## orthorhombic Sr₅CaZn₆ (space group Cmmm)
DFT-r2SCAN results
ρλ figure of merit along the worst transport axis: 18.0 ×10⁻¹⁶ Ω m²